{"formula": "amorphous SiO2", "case": "one He atom, at one cell's bottleneck, in a ring of 7 Si and 7 O atoms, centred 2.12 Å from the nearest atom of the undisturbed glass, closest contact He to O 2.35 Å, at the transition state", "xc": "r2SCAN+rVV10", "remark": "a learned potential made the glass", "q_Bader(He) [e]": -0.02, "displacement of the most displaced atom of the amorphous host [angstrom]": 0.31, "strain energy stored in the glass [eV]": 0.05}
{"formula": "HfAl2O5 (amorphous)", "case": "one He atom, most stable site in a single supercell, center 2.44 Å from the nearest unperturbed host atom, shortest guest–host distance d(He–O) = 2.51 Å, static", "xc": "r2SCAN+rVV10", "remark": "a learned potential made the glass", "q_Bader(He) [e]": -0.03, "displacement of the most displaced atom of the amorphous host [angstrom]": 0.07, "strain energy stored in the glass [eV]": 0.02}
{"formula": "HfO2 (amorphous)", "case": "one He atom, most stable site in a single supercell, center 2.14 Å from the nearest unperturbed host atom, shortest guest–host distance d(He–O) = 2.25 Å, static", "xc": "r2SCAN+rVV10", "remark": "a learned potential made the glass", "q_Bader(He) [e]": -0.03, "displacement of the most displaced atom of the amorphous host [angstrom]": 0.12, "strain energy stored in the glass [eV]": 0.05}
{"formula": "SiBCN (amorphous, 8 at% H, model formula Si28B24N54C8H10)", "case": "one He atom, most stable site in a single supercell, center 3.25 Å from the nearest unperturbed host atom, shortest guest–host distance d(He–N) = 3.25 Å, static", "xc": "r2SCAN+rVV10", "remark": "the glass is a bond-switching model", "q_Bader(He) [e]": -0.01, "displacement of the most displaced atom of the amorphous host [angstrom]": 0.00, "strain energy stored in the glass [eV]": 0.00}
{"formula": "Zr2Al2O7 (amorphous)", "case": "one He atom, most stable site in a single supercell, center 2.18 Å from the nearest unperturbed host atom, shortest guest–host distance d(He–O) = 2.32 Å, static", "xc": "r2SCAN+rVV10", "remark": "a learned potential made the glass", "q_Bader(He) [e]": -0.04, "displacement of the most displaced atom of the amorphous host [angstrom]": 0.15, "strain energy stored in the glass [eV]": 0.06}
{"formula": "methylated silica glass (SiCOH) with equal numbers of methyl groups and Si atoms (simulation cell Si22C22O33H66)", "case": "one He atom, most stable site in a single supercell, center 2.59 Å from the nearest unperturbed host atom, shortest guest–host distance d(He–H) = 2.67 Å, static", "xc": "r2SCAN+rVV10", "remark": "the glass is a bond-switching model", "q_Bader(He) [e]": -0.01, "displacement of the most displaced atom of the amorphous host [angstrom]": 0.09, "strain energy stored in the glass [eV]": 0.00}
{"formula": "borophosphosilicate glass (BPSG) with 3 B and 2 P atoms per 14 Si atoms (Si28B6P4O75 cell)", "case": "one He atom, most stable site in a single supercell, center 3.08 Å from the nearest unperturbed host atom, shortest guest–host distance d(He–O) = 3.08 Å, static", "xc": "r2SCAN+rVV10", "remark": "the glass is a bond-switching model", "q_Bader(He) [e]": -0.01, "displacement of the most displaced atom of the amorphous host [angstrom]": 0.01, "strain energy stored in the glass [eV]": 0.00}
{"formula": "Nb2O5 (amorphous)", "case": "one He atom, saddle point at a single cell's diffusion bottleneck, in an Nb6O6 ring, centered 1.99 Å from the closest atom of the guest-free glass, closest contact d(He–O) = 2.20 Å", "xc": "r2SCAN+rVV10", "remark": "a learned potential made the glass", "q_Bader(He) [e]": -0.03, "displacement of the most displaced atom of the amorphous host [angstrom]": 0.23, "strain energy stored in the glass [eV]": 0.12}
{"formula": "Si3N4 (amorphous)", "case": "one He atom, saddle point at a single cell's diffusion bottleneck, in an Si4N4 ring, centered 1.39 Å from the closest atom of the guest-free glass, closest contact d(He–N) = 2.04 Å", "xc": "r2SCAN+rVV10", "remark": "a learned potential made the glass", "q_Bader(He) [e]": -0.06, "displacement of the most displaced atom of the amorphous host [angstrom]": 0.65, "strain energy stored in the glass [eV]": 0.58}
{"formula": "a-SiC:H (42 at.% H, Si40C44H60)", "case": "one He atom, most stable site in a single supercell, center 2.37 Å from the nearest unperturbed host atom, shortest guest–host distance d(He–H) = 2.40 Å, static", "xc": "r2SCAN+rVV10", "remark": "the glass is a bond-switching model", "q_Bader(He) [e]": -0.01, "displacement of the most displaced atom of the amorphous host [angstrom]": 0.04, "strain energy stored in the glass [eV]": 0.00}
{"formula": "amorphous hydrogenated silicon nitride (SiN:H) with 20 atomic percent hydrogen (simulation cell Si44N62H26)", "case": "one He atom, most stable site in a single supercell, center 2.98 Å from the nearest unperturbed host atom, shortest guest–host distance d(He–H) = 2.98 Å, static", "xc": "r2SCAN+rVV10", "remark": "the glass is a bond-switching model", "q_Bader(He) [e]": -0.01, "displacement of the most displaced atom of the amorphous host [angstrom]": 0.02, "strain energy stored in the glass [eV]": 0.00}
{"formula": "FSG (SiOF) with 7 at.% F (modeled as Si36F8O68)", "case": "one He atom, most stable site in a single supercell, center 3.12 Å from the nearest unperturbed host atom, shortest guest–host distance d(He–O) = 3.14 Å, static", "xc": "r2SCAN+rVV10", "remark": "the glass is a bond-switching model", "q_Bader(He) [e]": -0.01, "displacement of the most displaced atom of the amorphous host [angstrom]": 0.03, "strain energy stored in the glass [eV]": 0.00}
{"formula": "aluminium nitride", "sg": "F-43m, cubic", "case": "interstitial helium at an intrinsic stacking fault on the (111) plane, in the q = 0 charge state", "xc": "r2SCAN (VASP)", "net atomic charge of He from Bader analysis, lowest-energy site in the fault [e]": -0.1, "minimum He–Al separation for the most stable site within the fault [angstrom]": 1.975, "Bader charge on He in the bulk-like region far from the fault [e]": -0.1, "d_min(He–Al) far from the fault [angstrom]": 1.938, "defect relaxation volume away from the fault, in the bulk-like region [Å³]": 3.4}
{"formula": "Al3O3N (amorphous)", "case": "one He atom, most stable site in a single supercell, center 2.18 Å from the nearest unperturbed host atom, shortest guest–host distance d(He–Al) = 2.20 Å, static", "xc": "r2SCAN+rVV10", "remark": "a learned potential made the glass", "q_Bader(He) [e]": -0.04, "displacement of the most displaced atom of the amorphous host [angstrom]": 0.10, "strain energy stored in the glass [eV]": 0.03}